- GaNiSi (F-43m, cubic): r2SCAN shear modulus 52 GPa, Young's modulus 139 GPa
- La2BeO4 (Pnma): r2SCAN shear modulus 47 GPa, Young's modulus 124 GPa
- TiHf2O6 (P42/mnm, tetragonal): r2SCAN+U shear modulus 112 GPa, Young's modulus 289 GPa
- gallium(II) sulfide (Pnma, orthorhombic): r2SCAN shear modulus 23 GPa, Young's modulus 53 GPa
- Cu3Ni2VO6 (C2/m): r2SCAN shear modulus 50 GPa, Young's modulus 135 GPa
- Cu2Si2As3P (Pmn21): r2SCAN shear modulus 29 GPa, Young's modulus 79 GPa
- Hf3SiO8 (P-43m): r2SCAN shear modulus 99 GPa, Young's modulus 263 GPa
- Co2ZnS3 (I-4m2, tetragonal): r2SCAN+rVV10 shear modulus 35 GPa, Young's modulus 91 GPa